Simulation summary

Within r2SCAN meta-GGA, Sc<sub>8</sub>C<sub>3</sub>N in R-3m is found to have a Fermi-level DOS projected onto Sc 3d orbitals (per eV per Sc atom) of 0.56, a Fermi-level DOS projected onto C 2p orbitals (per eV per C atom) of 0.024 and a Fermi-level DOS projected onto N 2p orbitals (per eV per N atom) of 0.010.

Within r2SCAN meta-GGA, Zn<sub>6</sub>PtCa<sub>2</sub> in P-3m1 is found to have an average Bader volume of Ca of 13.6 Å^3, an average Bader volume of Pt of 27.4 Å^3 and an average Bader volume of Zn of 17.7 Å^3.

Sn<sub>2</sub>Ir<sub>2</sub>Ba in I4/mmm was studied in r2SCAN meta-GGA, where its position of the reflectivity dip equals 720 nm and its reflectance at the dip equals 46 %.

Within r2SCAN meta-GGA, MnSmSbO in P4/nmm is found to have a B/G of 1.88, a longitudinal elastic wave velocity (v<sub>l</sub>) of 4.13 km s⁻¹, a transverse elastic wave velocity v<sub>t</sub> of 2.30 km s⁻¹, a Debye-averaged speed of sound of 2.56 km s⁻¹, a Debye temperature of 280 K and a minimal lattice thermal conductivity (k<sub>min</sub>) of 0.65 W m⁻¹ K⁻¹.

PtPd<sub>2</sub>Si in Fmmm was studied in r2SCAN meta-GGA, where its Fermi-level DOS projected onto Pd 4d orbitals (per eV per Pd atom) equals 0.15, its Fermi-level DOS projected onto Pt 5d orbitals (per eV per Pt atom) equals 0.17 and its Fermi-level DOS projected onto Si 3p orbitals (per eV per Si atom) equals 0.13.

Within r2SCAN meta-GGA, MgP<sub>2</sub>O<sub>6</sub> in C2/c is found to have a C<sub>46</sub> of -5.0 GPa.

Ca8RhAu2 in C2/m was studied in r2SCAN meta-GGA (remark: metallic, and in good metals electrons carry most of the heat), where its B/G equals 2.42, its longitudinal elastic wave velocity (v<sub>l</sub>) equals 3.14 km s⁻¹, its transverse elastic wave velocity v<sub>t</sub> equals 1.62 km s⁻¹, its Debye-averaged speed of sound equals 1.82 km s⁻¹, its Debye temperature equals 169 K and its minimal lattice thermal conductivity (k<sub>min</sub>) equals 0.35 W m⁻¹ K⁻¹.

BiPd<sub>3</sub>Sb in C2/m was studied in r2SCAN meta-GGA, where its average Bader volume of Pd equals 17.6 Å^3, its average Bader volume of Bi equals 24.4 Å^3 and its average Bader volume of Sb equals 20.6 Å^3.

Within r2SCAN meta-GGA, Au<sub>2</sub>Ag<sub>2</sub>Ge in C2/m is found to have a DOS at E<sub>F</sub> with SOC of 0.27 per eV per atom.

Within r2SCAN meta-GGA, NaRhF6 in #12 is found to have a mean atomic volume of 16 Å3/atom.

AuCu<sub>2</sub>Rh in P4/mmm was studied in r2SCAN meta-GGA, where its absorption cross section per unit volume of a small sphere in water from 400 to 700 nm equals 16 μm²/μm³ and its absorption cross section per unit volume of a small sphere in water from 700 to 1350 nm equals 3.7 μm²/μm³.

LaBa<sub>2</sub>S<sub>3</sub> in P-3m1 was studied in r2SCAN+rVV10, where its absolute value of eQV_zz/h at the lanthanum nucleus equals 18.8 MHz and its highest ν<sub>NQR</sub>(La) equals 4.03 MHz.